DFT results

- Gd,Si-codoped polar orthorhombic (Pca2_1) HfO$_2$ with Gd on 6.25% and Si on 3.12% of the cation sites and compensating vacancies on 1.56% of the O sites, zero stress, single Hf$_{29}$Gd$_2$SiO$_{63}$ SQS, single domain, axis 1 ∥ long axis, axis 3 ∥ P (fluorite reference): r2SCAN+rVV10 (remark: not checked against measurements) elastic stiffness C$_{44}$ 78 GPa, elastic stiffness C$_{55}$ 74 GPa, elastic stiffness C$_{66}$ 116 GPa
- Ga-substituted polar orthorhombic Hf$_{0.5}$Zr$_{0.5}$O$_2$ with Ga on 6.25% of cation sites and 1.56% of the O sites vacant to compensate it, single-domain (001) epitaxial film at 0% in-plane biaxial strain, single Hf$_{15}$Zr$_{15}$Ga$_2$O$_{63}$ SQS, 1 ∥ long axis, 3 ∥ polarization defined relative to the fluorite phase: DFT (PBEsol) (remark: not checked against measurements) elastic stiffness C$_{44}$ 70 GPa, elastic stiffness C$_{55}$ 65 GPa, elastic stiffness C$_{66}$ 103 GPa
- polar orthorhombic (Pca21) HfO2 with N on 3.12% of the anion sites and compensating vacancies on 1.56% of the O sites, (001) film at +2% biaxial strain, Hf32O61N2 cell, single domain, axis 1 the long one and 3 along the polarization as counted from fluorite: DFT-LDA (remark: not checked against measurements) elastic stiffness C$_{44}$ 87 GPa, elastic stiffness C$_{55}$ 84 GPa, elastic stiffness C$_{66}$ 115 GPa
- Ge-doped polar orthorhombic (Pca2_1) ZrO$_2$ with Ge on 6.25% of cation sites, the dopants filling adjacent cation planes normal to the polar phase's c axis in turn, no applied stress, Zr$_{30}$Ge$_2$O$_{64}$ model cell, single-domain crystal, axis convention: 1 the longest axis, 3 parallel to P on the fluorite-referenced branch: DFT-LDA (remark: not checked against measurements) elastic stiffness C$_{44}$ 75 GPa, elastic stiffness C$_{55}$ 73 GPa, elastic stiffness C$_{66}$ 111 GPa
- polar orthorhombic Hf$_{0.5}$Zr$_{0.5}$O$_2$ (space group Pca2₁), single-domain (111) epitaxial film at -2% in-plane biaxial strain, single Hf$_{16}$Zr$_{16}$O$_{64}$ SQS, 1 ∥ long axis, 3 ∥ polarization defined relative to the fluorite phase: r2SCAN+rVV10 (remark: not checked against measurements) elastic stiffness C$_{44}$ 97 GPa, elastic stiffness C$_{55}$ 105 GPa, elastic stiffness C$_{66}$ 145 GPa
- Ca-substituted polar orthorhombic Hf$_{0.5}$Zr$_{0.5}$O$_2$ with Ca on 3.12% of cation sites and 1.56% of the O sites vacant to compensate it, single-domain (001) epitaxial film at -3% in-plane biaxial strain, single Zr$_{16}$Hf$_{15}$CaO$_{63}$ SQS, 1 ∥ long axis, 3 ∥ polarization defined relative to the fluorite phase: DFT (r2SCAN) (remark: not checked against measurements) elastic stiffness C$_{44}$ 92 GPa, elastic stiffness C$_{55}$ 96 GPa, elastic stiffness C$_{66}$ 141 GPa
- Ca-substituted polar orthorhombic Hf$_{0.5}$Zr$_{0.5}$O$_2$ with Ca on 9.38% of cation sites and 4.69% of the O sites vacant to compensate it, zero stress, single Zr$_{15}$Hf$_{14}$Ca$_3$O$_{61}$ SQS, single domain, axis 1 ∥ long axis, axis 3 ∥ P (fluorite reference): r2SCAN+rVV10 (remark: not checked against measurements; a more distorted form of the stress-free polar phase is lower) elastic stiffness C$_{44}$ 65 GPa, elastic stiffness C$_{55}$ 49 GPa, elastic stiffness C$_{66}$ 77 GPa
- polar orthorhombic (Pca21) Hf0.5Zr0.5O2 with Er on 12.5% of the cation sites and compensating vacancies on 3.12% of the O sites, stress-free, one quasi-random Hf14Zr14Er4O62 cell, single domain, axis 1 the long one and 3 along the polarization as counted from fluorite: hybrid DFT (HSE06) (remark: not checked against measurements) elastic stiffness C$_{44}$ 76 GPa, elastic stiffness C$_{55}$ 57 GPa, elastic stiffness C$_{66}$ 97 GPa
- HfO$_2$:Ce (Pca2₁, Ce on 37.5% of cation sites), zero stress, single Hf$_{20}$Ce$_{12}$O$_{64}$ SQS, single domain, axis 1 ∥ long axis, axis 3 ∥ P (fluorite reference): hybrid DFT (HSE06) (remark: not checked against measurements; the polar phase is strongly distorted) elastic stiffness C$_{44}$ 74 GPa, elastic stiffness C$_{55}$ 52 GPa, elastic stiffness C$_{66}$ 81 GPa
- Sc-substituted polar orthorhombic ZrO$_2$ with Sc on 6.25% of cation sites and 1.56% of the O sites vacant to compensate it, single-domain (111) epitaxial film at +2% in-plane biaxial strain, single Zr$_{30}$Sc$_2$O$_{63}$ SQS, 1 ∥ long axis, 3 ∥ polarization defined relative to the fluorite phase: r2SCAN+rVV10 (remark: not checked against measurements) elastic stiffness C$_{44}$ 72 GPa, elastic stiffness C$_{55}$ 57 GPa, elastic stiffness C$_{66}$ 93 GPa
- Bi-substituted polar orthorhombic ZrO$_2$ with Bi on 12.5% of cation sites and 3.12% of the O sites vacant to compensate it, zero stress, single Zr$_{28}$Bi$_4$O$_{62}$ SQS, single domain, axis 1 ∥ long axis, axis 3 ∥ P (fluorite reference): DFT-LDA (remark: not checked against measurements) elastic stiffness C$_{44}$ 74 GPa, elastic stiffness C$_{55}$ 61 GPa, elastic stiffness C$_{66}$ 98 GPa
- Sr-substituted polar orthorhombic HfO$_2$ with Sr on 6.25% of cation sites and 3.12% of the O sites vacant to compensate it, single-domain (001) epitaxial film at +2% in-plane biaxial strain, single Hf$_{30}$Sr$_2$O$_{62}$ SQS, 1 ∥ long axis, 3 ∥ polarization defined relative to the fluorite phase: DFT-LDA (remark: not checked against measurements) elastic stiffness C$_{44}$ 85 GPa, elastic stiffness C$_{55}$ 71 GPa, elastic stiffness C$_{66}$ 98 GPa